Simulation summary

Within r2SCAN+rVV10, Sc_Ga–O_N pair at the 180° (21-30) domain wall in wurtzite GaN (an IDB* with a kink every 2½ cells, whose step moves those kinks, charge +1, defect at (0.333, 0.667, 0) and (-0.333, 0.333, 0) of the non-polar parent's cell, one defect per 87 Å² of wall) is found to have a min. O bond length (preferred domain) of 2.00 Å and a Bader partial charge of the oxygen atom in its preferred domain of -1.37 e.

Within r2SCAN+rVV10, Y in place of Al paired with O in place of N at the 180° domain wall on (11-20) in wurtzite AlN (the armchair inversion boundary, charge +1, defect at (0.333, 0.667, 0) and (-0.333, 0.333, 0) of the non-polar parent's cell, one defect per 107 Å² of wall) is found to have a min. O bond length (preferred domain) of 1.89 Å and a Bader partial charge of the oxygen atom in its preferred domain of -1.72 e.